{"compound": "alpha-GaN", "system": "point defect Rh_{i}, charge +1, spin 1, about C3v symmetry, nucleus: Ga with 4 N at 1.92 to 1.94 Å, 4.12 Å from the atom with the most spin, mean of 3 alike", "method": "r2SCAN on HSE06 geometries", "quadrupole coupling eQVzz/h of ⁶⁹Ga [MHz]": 5.13, "net spin on the atom (in its Voronoi cell) [electrons]": 0.022}
{"compound": "ordered Hf0.5Zr0.5O2", "space_group": "Pc", "system": "(N_{O}–Ga_{Hf}) defect complex, polar orthorhombic phase, Hf and Zr in alternate (001) planes, charge +3, spin 1/2, on the O site with 1 Hf and 2 Zr at a mean 2.11 Å, about C1 symmetry, nucleus: Ga with 4 O at 1.84 to 1.97 Å and 1 N at 1.93 Å, part of the defect, 1.93 Å from the atom with the most spin", "method": "DD-PBE0 on HSE06 geometries", "quadrupole coupling eQVzz/h of ⁶⁹Ga [MHz]": -32.9, "net spin on the atom (in its Voronoi cell) [electrons]": 0.024}
{"compound": "β-Ga2O3", "space_group": "C2/m", "system": "Hg on Ga's site, charge +1, spin 1, on the Ga site with 6 O at a mean 2.00 Å, about Cs symmetry, nucleus: Ga with 6 O at 1.92 to 2.08 Å, 3.14 Å from the atom with the most spin, mean of 2 alike", "method": "DD-PBE0 on HSE06 geometries", "quadrupole coupling eQVzz/h of ⁶⁹Ga [MHz]": 5.72, "net spin on the atom (in its Voronoi cell) [electrons]": -0.004}
{"compound": "alpha-Al2O3", "system": "(V_{Al}–Ga_{Al}) defect complex, charge 0, spin 3/2, about C1 symmetry, nucleus: Ga with 6 O at 1.87 to 2.06 Å, part of the defect, 2.03 Å from the atom with the most spin", "method": "PBEsol on HSE06 geometries", "remark": "a state with opposed spins is lower; the ground state is unsure", "quadrupole coupling eQVzz/h of ⁶⁹Ga [MHz]": 12.8, "net spin on the atom (in its Voronoi cell) [electrons]": -0.002}